## In2Te3 [P3m1]
LDA (VWN) results
remark: doubtful: it includes the strain energy of another functional's geometry
energy difference ΔE with respect to the Imm2 phase: 206.1 meV per atom

## wurtzite SiC, B4-type starting model
RPBE results
energy difference ΔE with respect to the Imm2 phase: -351.3 meV per atom